compound & symmetry & theory & result \\
\hline
SrIr2Ga2 & P4/nmm & r2SCAN & first-neighbor distance r(Ir–Ga) 2.50 Å; first-neighbor distance r(Sr–Ir) 3.28 Å \\
SrTaON2 & C2/m, monoclinic & r2SCAN & shortest N–N distance 1.36 Å; first-neighbor distance r(Ta–O) 1.87 Å; first-neighbor distance r(Ta–N) 1.96 Å; first-neighbor distance r(Sr–O) 2.45 Å \\
Sc3Ni2Si4 & Pnma, orthorhombic & r2SCAN & first-neighbor distance r(Ni–Si) 2.27 Å; first-neighbor distance r(Sc–Si) 2.61 Å \\
Fe3GaN & R-3m, rhombohedral & r2SCAN & first-neighbor distance r(Fe–N) 1.91 Å; first-neighbor distance r(Fe–Ga) 2.66 Å \\
Zr2AgIn5 & Pbam, orthorhombic & r2SCAN & first-neighbor distance r(Ag–In) 2.98 Å; first-neighbor distance r(Zr–In) 3.06 Å \\
EuSn2Br6 & R-3m, rhombohedral & r²SCAN+rVV10 & first-neighbor distance r(Eu–Br) 3.00 Å; first-neighbor distance r(Sn–Br) 3.00 Å \\
Co2Sn3 & R-3c, rhombohedral & r2SCAN & first-neighbor distance r(Co–Sn) 2.53 Å \\
CaFe4Sn6 & Fmm2, orthorhombic & r2SCAN & shortest Fe–Fe distance 2.47 Å; first-neighbor distance r(Fe–Sn) 2.57 Å; first-neighbor distance r(Ca–Sn) 3.28 Å \\
Ir2In9 & P21/c & r2SCAN & first-neighbor distance r(Ir–In) 2.67 Å \\
ScCo4In & P63mc, hexagonal & r2SCAN & shortest Co–Co distance 2.42 Å; first-neighbor distance r(Co–In) 2.85 Å; first-neighbor distance r(Sc–Co) 2.86 Å \\
WMoB2 & Amm2 & r2SCAN & shortest B–B distance 1.85 Å; first-neighbor distance r(Mo–B) 2.32 Å; first-neighbor distance r(W–B) 2.32 Å \\
FeRh4ZnIn2 & P4/mmm & r2SCAN & first-neighbor distance r(Fe–Rh) 2.68 Å; first-neighbor distance r(Rh–In) 2.68 Å; first-neighbor distance r(Rh–Zn) 2.69 Å \\
Cu4Mg2V6O21 & P1, triclinic & r2SCAN & first-neighbor distance r(V–O) 1.64 Å; first-neighbor distance r(Cu–O) 1.89 Å; first-neighbor distance r(Mg–O) 1.99 Å \\
ScRhPdBi & F-43m, cubic & r2SCAN & first-neighbor distance r(Rh–Bi) 2.87 Å; first-neighbor distance r(Sc–Pd) 2.87 Å; first-neighbor distance r(Sc–Rh) 2.87 Å \\
Rb4ScNp3Te8 & R-3m, rhombohedral & r²SCAN+rVV10 & first-neighbor distance r(Sc–Te) 3.01 Å; first-neighbor distance r(Np–Te) 3.16 Å; first-neighbor distance r(Rb–Te) 3.59 Å \\
ZrS2Br12 & R-3m, rhombohedral & r²SCAN+rVV10 & first-neighbor distance r(S–Br) 2.23 Å; first-neighbor distance r(Zr–Br) 2.64 Å \\
Cu2AgAu9 & P4/mmm & r2SCAN & first-neighbor distance r(Cu–Au) 2.82 Å; shortest Au–Au distance 2.83 Å; first-neighbor distance r(Ag–Au) 2.86 Å \\
BaCeCuTeSe2 & Cmcm, orthorhombic & r²SCAN+rVV10 & first-neighbor distance r(Cu–Se) 2.47 Å; first-neighbor distance r(Cu–Te) 2.66 Å; first-neighbor distance r(Ce–Se) 2.98 Å; first-neighbor distance r(Ba–Se) 3.29 Å \\
C24H20Cl2CuN4O4 & P-1, triclinic & r²SCAN+rVV10 & first-neighbor distance r(H–Cl) 2.20 Å \\
NaTl2AlF6 & R-3m & r2SCAN & first-neighbor distance r(Al–F) 1.82 Å; first-neighbor distance r(Na–F) 2.18 Å; first-neighbor distance r(Tl–F) 2.93 Å \\
Sc4HfCu5 & P4/mmm, tetragonal & r2SCAN & first-neighbor distance r(Hf–Cu) 2.77 Å; first-neighbor distance r(Sc–Cu) 2.79 Å \\
HfTi2Ni3PdAs4 & Pm, monoclinic & r2SCAN & first-neighbor distance r(Ni–As) 2.31 Å; first-neighbor distance r(Pd–As) 2.46 Å; first-neighbor distance r(Hf–As) 2.58 Å; first-neighbor distance r(Ti–As) 2.60 Å \\
Y3Zr3NiTe2 & P-62m & r2SCAN & first-neighbor distance r(Zr–Ni) 2.66 Å; first-neighbor distance r(Y–Te) 3.14 Å \\
monoclinic Li2V2(PO4)3 & - & r²SCAN+U & first-neighbor distance r(P–O) 1.51 Å; first-neighbor distance r(V–O) 1.84 Å; first-neighbor distance r(Li–O) 1.88 Å \\